crystal; symmetry; functional; result
BaY2NiO5; No. 71; r2SCAN+U; "m*_h,a 0.70 mₑ; c-axis hole mass m_h,c 3.0 mₑ; m_h* along b 8.5 mₑ"
RbY(SeO4)2; No. 147; r2SCAN meta-GGA; "m_h* (ab plane) 9.9 mₑ; c-axis hole mass m_h,c 16 mₑ"
TlBe2VF8; R-3; r2SCAN+U; m_h* (ab plane) 30 mₑ
Ba3CaNp2O9; No. 12; r2SCAN meta-GGA; "m_h* along b 8.5 mₑ; m*_h,a 10 mₑ"
LuO(NO3); No. 39; r2SCAN+rVV10; "m_h* along b 0.80 mₑ; c-axis hole mass m_h,c 11 mₑ; m*_h,a 13 mₑ"
BaSi(PO4)2; No. 12; r2SCAN meta-GGA; "m_h* along b 1.0 mₑ; hole effective mass at 37° from the c axis 3.5 mₑ; hole effective mass at 37 degrees from the direction perpendicular to the bc plane 17 mₑ"
CaAl2F8; C2/c; r2SCAN meta-GGA; "m_h* along b 3.9 mₑ; effective hole mass 3° away from the [10−1] direction 10 mₑ; effective hole mass 10° away from the [101] direction 16 mₑ"
TlMo(AsO4)2; No. 2; r2SCAN+U; "effective hole mass 27° away from the [01−1] direction 2.2 mₑ; m_h* (15° from a) 9.1 mₑ; effective hole mass 15° away from the [111] direction 12 mₑ"
HfO2; Pbcn; r2SCAN meta-GGA; "m_h* along b 2.0 mₑ; m*_h,a 3.6 mₑ; c-axis hole mass m_h,c 7.9 mₑ"
CuAu-I-type Ga2SbAs; -; r2SCAN+rVV10; "m_h* (ab plane) 0.25 mₑ; c-axis hole mass m_h,c 0.31 mₑ"
silver bismuth selenide (AgBiSe2); No. 166; r2SCAN+rVV10; "m_h* (ab plane) 1.1 mₑ; c-axis hole mass m_h,c 1.1 mₑ"
FrAmCl6; R-3m; r2SCAN+rVV10; "m_h* (ab plane) 3.2 mₑ; c-axis hole mass m_h,c 49 mₑ"
C6H6BrNO2; No. 14; r2SCAN+rVV10; "m_h* (5° from a) 24 mₑ; m_h* along b 26 mₑ"
CoMnFe(PO4)3; No. 6; r2SCAN+U; m_h* along b 0.65 mₑ
SrI2·6H2O; No. 150; r2SCAN+rVV10; c-axis hole mass m_h,c 0.39 mₑ
lithium indium diphosphate (LiInP2O7); No. 4; r2SCAN meta-GGA; "hole effective mass at 9 degrees from the direction perpendicular to the bc plane 7.0 mₑ; hole effective mass at 9° from the c axis 11 mₑ; m_h* along b 27 mₑ"
K3NaAu2As2; No. 6; r2SCAN+rVV10; "m_h* along b 1.3 mₑ; effective hole mass along a direction tilted 8° from the normal to the a–b plane 1.5 mₑ; m_h* (8° from a) 3.9 mₑ"
Rb3SiTe3; No. 12; r2SCAN+rVV10; "effective hole mass 2° away from the [10−1] direction 0.67 mₑ; m_h* along b 1.1 mₑ; effective hole mass 7° away from the [101] direction 2.4 mₑ"
CsNa2BN2; No. 139; r2SCAN meta-GGA; "m_h* (ab plane) 5.2 mₑ; c-axis hole mass m_h,c 1.4 mₑ"
CaAg2F12; No. 115; r2SCAN+rVV10; "m_h* (ab plane) 8.1 mₑ; c-axis hole mass m_h,c 6.9 mₑ"
YPSe3S; No. 2; r2SCAN+rVV10; "m_h* (4° from b) 1.4 mₑ; effective hole mass 5° away from the [10−1] direction 2.2 mₑ; effective hole mass 11° away from the [101] direction 3.7 mₑ"
indium arsenate (InAsO4); No. 63; r2SCAN meta-GGA; "m*_h,a 0.99 mₑ; c-axis hole mass m_h,c 3.0 mₑ; m_h* along b 4.7 mₑ"
Mg3BeAl8O16; No. 186; r2SCAN meta-GGA; m_h* (ab plane) 4.3 mₑ
LiAg5Br6; No. 156; r2SCAN+rVV10; m_h* (ab plane) 0.77 mₑ